Calculated properties

transition-state theory on ωB97M-V//PBE0-D3(BJ) predicts that the gas-phase reaction SiMe(NMe2)3 + HF → SiMeF(NMe2)2 + HNMe2 (remark: not checked against measurements; the barrier from the reactants' complex may be much higher) has a log10 of the pseudo-first-order rate coefficient (s⁻¹) at 200 °C under 100 Pa of the co-reactant of -0.3, a log10 of the pseudo-first-order rate coefficient (s⁻¹) at 300 °C under 100 Pa of the co-reactant of 0.1 and a log10 of the pseudo-first-order rate coefficient (s⁻¹) at 400 °C under 100 Pa of the co-reactant of 0.4.